DFT results

formula & system & method & remark & O 1s binding energy shift in the initial-state approximation, relative to the O mean in the pristine film [eV] & initial-state chemical shift of the O 1s XPS binding energy from the same atom's defect-free value [eV] \\
\hline
low-density non-crystalline InGaZnO4 (mass density 5.53 g/cm³) & O atom (bonded to 2 In and 1 Ga; 2.76 Å from the defect) at an O vacancy holding one H (charge +1; as H on metal; the missing O was bonded to 3 In and 1 Ga; nearest metals Ga at 1.9 Å, In at 2.5 Å, In at 2.5 Å, In at 2.6 Å and Ga at 3.3 Å) & r2SCAN & not checked against measurements; a learned potential made the glass; without the cell's charged background, about 0.2 eV higher per unit of positive charge; with the core hole its sign may differ & 0.20 & 0.25 \\